Ru2LaGe2(1 0 0) surface (I4/mmm), 8.5 Å thick; DFT (r2SCAN); E_surf 1.89 J/m2